Calculated properties

r2SCAN+rVV10 run on β-Si3N4(0001) with mixed NH2 (6.0 per nm²) and NH (6.0 per nm²) termination, reaction N-Hf(NEtMe)3* + NH3 + NH3 → N-Hf(NH2)(NEtMe)2* + HNEtMe + NH3 (co-reactant's ligand exchange; following N-H* + Hf(NEtMe)4 → N-Hf(NEtMe)3* + HNEtMe; the grafted Hf is bonded to one NH and one NH2 of the surface), cell cross-section 1.50 nm² parallel to the surface finished: TS bond distance H-N, shorter of the two bonds formed in the reaction = 1.12 Å, distance between H and N at the transition state, the longer of two bonds the reaction forms = 1.44 Å, d(Hf–N) at the TS (bond formed) = 2.27 Å, transition-state interatomic distance of the N–H bond broken in the reaction, smaller of two values = 1.18 Å, R(N-H) in the transition-state geometry, longer of the two bonds broken = 1.56 Å, TS bond length of the Hf–N bond that is cleaved = 2.30 Å
r2SCAN+rVV10 run on hydroxylated (101) surface of α-cristobalite SiO2, 4.9 OH nm⁻², all single silanols, reaction O-Hf(C5H5)(NMe2)2* + HCOOH → O-Hf(C5H5)(NMe2)(O2CH)* + HNMe2 (co-reactant's ligand exchange; following O-H* + HfCp(NMe2)3 → O-Hf(C5H5)(NMe2)2* + HNMe2; the grafted Hf is bonded to one O of the surface), cell cross-section 1.63 nm² parallel to the surface finished: d(H–N) at the TS (bond formed) = 1.57 Å, d(Hf–O) at the TS (bond formed) = 3.27 Å, TS bond length of the O–H bond that is cleaved = 1.05 Å, TS bond length of the Hf–N bond that is cleaved = 2.08 Å, minimum possible magnitude of the imaginary frequency at the saddle point = 47 cm^-1